When gaseous CHCO is calculated with ωB97M-V//ωB97X-D3(BJ) (remark: not checked against measurements), the adiabatic IP is 9.82 eV.

When gaseous C6F5 (name: pentafluorophenyl radical) is calculated with B2GP-PLYP-D3(BJ)//ωB97X-D3(BJ) (remark: a ground state's spin is unsure), the adiabatic IP is 9.69 eV.

When gaseous AlH2(iBu) (name: dihydrido(isobutyl)aluminium) is calculated with r²SCAN-D4//ωB97X-D3(BJ), the adiabatic IP is 8.37 eV.

We ran ωB97M-V//ωB97X-D3(BJ) on gaseous SiCl3CHSiCl3 (remark: not checked against measurements) and found that its adiabatic IP (cation undergoes rearrangement) is 8.67 eV.

When gaseous ScF2 (name: scandium difluoride) is calculated with B2GP-PLYP-D3(BJ)//ωB97X-D3(BJ) (remark: this method's mean absolute error is over its lab check's limit), the adiabatic IP is 7.05 eV.

When gaseous IrCl(OH) (name: chloro(hydroxo)iridium) is calculated with CCSD(T)//ωB97X-D3(BJ) (remark: not checked against measurements; a ground state's spin is unsure), the adiabatic IP is 9.38 eV.

When gaseous CH2CHCCH2 is calculated with ωB97M-V//ωB97X-D3(BJ) (remark: not checked against measurements), the adiabatic IP is 7.41 eV.

When gaseous SF3Br (name: bromotrifluorosulfur) is calculated with ωB97M-V//ωB97X-D3(BJ), the adiabatic IP is 9.62 eV.

We ran ωB97M-V//ωB97X-D3(BJ) on gaseous GeCl2(OPh) (name: dichloro(phenoxo)germanium) (remark: not checked against measurements) and found that its adiabatic IP is 7.99 eV.

When gaseous OMCTS (name: octamethylcyclotetrasiloxane) is calculated with r²SCAN-D4//ωB97X-D3(BJ), the adiabatic IP is 8.66 eV.

When gaseous ZrMeCl (name: chloro(methyl)zirconium) is calculated with B2GP-PLYP-D3(BJ)//ωB97X-D3(BJ) (remark: not checked against measurements; a ground state's spin is unsure), the adiabatic IP is 6.62 eV.

We ran ωB97M-V//ωB97X-D3(BJ) on gaseous CoCl(NCMe) (name: (acetonitrile)chlorocobalt) (remark: not checked against measurements) and found that its adiabatic IP is 7.13 eV.

We ran PBE0-D3(BJ)//ωB97X-D3(BJ) on gaseous CN (name: cyano radical) and found that its adiabatic IP is 13.91 eV.

We ran CCSD(T)//ωB97X-D3(BJ) on gaseous Ta(NtBu) (name: (tert-butylimido)tantalum) (remark: not checked against measurements; a ground state's spin is unsure) and found that its adiabatic IP is 6.97 eV.

When gaseous (CH3)3CNCNC(CH3)3 is calculated with ωB97M-V//ωB97X-D3(BJ) (remark: not checked against measurements), the adiabatic IP is 8.22 eV.

When gaseous Zr(vinyl)Cl2 (name: dichloro(vinyl)zirconium) is calculated with ωB97M-V//ωB97X-D3(BJ) (remark: not checked against measurements), the adiabatic IP is 7.05 eV.